DFT results

hybrid DFT (HSE06) run on Pb4CdS3Se2 in I4mm finished: calculated E_gap = 0.78 eV
HSE12s run on tetragonal Al4MoRh6W in I4/mmm, no. 139 finished: volume = 13.3 Å^3/atom
DFT (r2SCAN) run on monoclinic GaIrO6Sr2 in C2/m, no. 12, neutral interstitial O, 30-atom supercell finished: largest displacement of a host atom = 0.737 Å
rev-vdW-DF2 run on NbW3S7Se in Cm, Cl substituting for S (site 4 of 7), 1 in 14 (remark: doubtful: it includes the strain energy of another functional's geometry) finished: energy of substitution = -0.24 eV
DFT (r2SCAN) run on orthorhombic Ir2NbW in Pmmm, no. 47, neutral vacant Nb site, 32-atom supercell, referenced to the pure elements finished: defect formation enthalpy ΔHf = 3.62 eV
hybrid DFT (HSE06) run on hexagonal Hf3Mg3Zr in P63/m, no. 176, neutral vacant Zr site, 28-atom supercell finished: density of states within about 0.4 eV of the Fermi energy = 0.659 states/eV per atom
DFT (r2SCAN) run on tetragonal Mg5PtRh4 in P4/mmm, no. 123 finished: a = 3.095 Å, lattice constant c = 15.51 Å
DFT (r2SCAN) run on RbSeO4F in P-1 (remark: doubtful: it includes the strain energy of another functional's geometry) finished: ΔEf = -0.95 eV/atom
PBEsol+DMFT run on MnNi9Pt2, slab model of the (0001) surface, slab thickness ca. 12 Å, Miller indices {111} in the underlying cubic lattice, Fe substitution at the outermost Ni positions finished: largest persistent d-electron local moment in the paramagnet = 3.622 μ_B, instantaneous d-shell moment (maximum over sites) = 3.763 μ_B
DFT (r2SCAN) run on tetragonal Au5HfZn4 in P4/mmm, no. 123 finished: volume = 16.3 Å^3/atom
r²SCAN+rVV10 run on orthorhombic CrNi5Rh2 in Pbam, no. 55, neutral vacant Ni site (site 1 of 3), 32-atom supercell (remark: doubtful: the cells may be in different spin or electronic states, so their differences needn't come from the stated change) finished: net spin magnetisation per cell = 19.06 μ_B
DFT (PBEsol) run on Ag3AuHg2O8 in P-1 finished: conduction-band effective mass = 1.23 mₑ
hybrid DFT (HSE06) run on monoclinic AgBS2 in P21, no. 4 finished: calculated Eg (direct) = 2.257 eV
MACE-MPA-0 (machine-learned potential) run on FePt4Zn in P4/mmm finished: lowest optical phonon frequency at Γ (imaginary shown as negative) = 54.32 cm-1
PET-MAD-S 1.6 (machine-learned potential) run on orthorhombic Rh5W in Amm2, no. 38 finished: bulk modulus B = 257 GPa
vdW-DF-cx run on CaNiSiGe2 in I4mm, (100) surface, 6.3 Å film (remark: doubtful) finished: density of states within about 0.2 eV of the Fermi energy = 0.507 states/eV per atom
PBEsol+DMFT run on CuCo3Ni2S8 in R3m finished: largest persistent d-electron local moment in the paramagnet = 0.158 μ_B, instantaneous d-shell moment (maximum over sites) = 1.309 μ_B
DFT (r2SCAN) run on tetragonal Ge2TaV2Zr in P4mm, no. 99, Hf at the Zr position, 1/4 substitution finished: energy of substitution = 0.15 eV
DFT (PBEsol) run on Sc3VRu4 in P4/mmm (remark: without LO-TO splitting) finished: highest Γ-point phonon frequency = 338 cm-1
DFT (r2SCAN) run on rhombohedral Al7La6 in R-3m, no. 166, (10-11)-oriented surface, 5.0 Å thick layer finished: density of states within about 0.2 eV of the Fermi energy = 0.787 states/eV per atom
DFT (r2SCAN) run on MgLa2Cu4Si3 in C222, Al substituting for Si (5-fold site), 1 in 9 finished: density of states within about 0.4 eV of the Fermi energy = 0.456 states/eV per atom
vdW-DF3-opt1 run on tetragonal ordered Ge0.6Si0.4 in I-4m2, no. 119, neutral vacant Ge site (site 4 of 4), supercell of 30 atoms, under germanium-rich conditions (remark: doubtful: it includes the strain energy of another functional's geometry) finished: defect formation enthalpy ΔHf = 3.38 eV
DFT (PBEsol) run on monoclinic Al5Mo in C2/c, no. 15, Pb at the Mo position, 1/6 substitution finished: density of states within about 0.4 eV of the Fermi energy = 0.376 states/eV per atom
DFT (LDA) run on SrMg5 in P4/mmm, neutral Mg vacancy (site 2 of 3), 54-atom cell finished: density of states within about 0.4 eV of the Fermi energy = 0.525 states/eV per atom
MACE-MPA-0 (machine-learned potential) run on tetragonal NTa2Zr in P4/nmm, no. 129, C at the N position, 1/8 substitution finished: energy of substitution = 1.45 eV
DFT (r2SCAN) run on CuAlCl4 in I-4, Ti substituting for Al, 1 in 5 finished: net spin magnetisation per cell = 1 μ_B, largest atomic spin magnetic moment = 0.849 μ_B
r²SCAN+rVV10+SOC run on trigonal CNSn2Zr4 in P-3m1, no. 164, (11-20)-oriented surface, 5.0 Å thick layer finished: vacuum work function = 3.29 eV
N12 run on orthorhombic AlCo6Ga5 in Cmmm, no. 65 finished: density of states within about 0.4 eV of the Fermi energy = 0.600 states/eV per atom
PET-OMat-S (machine-learned potential) run on orthorhombic CMo3P in Cmcm, no. 63 finished: volume = 12.9 Å^3/atom
r²SCAN+rVV10 run on tetragonal bismuth oxytelluride in I4/mmm, no. 139, Se at the Te position, 1/5 substitution finished: energy of substitution = -0.38 eV
optB88-vdW run on trigonal Bi3Sb3Se2Te7 in P3m1, no. 156, Br at the Te position (site 7 of 7), 1/21 substitution (remark: doubtful: it includes the strain energy of another functional's geometry) finished: energy of substitution = -0.81 eV
DFT (PBEsol) run on tetragonal AlB2Fe2 in P4/mbm, no. 127, (100)-oriented surface, 8.3 Å thick layer finished: average nearest-neighbor distance = 1.966 Å, height difference between the highest and lowest nuclei in the film = 6.898 Å, shortest interatomic contact = 1.732 Å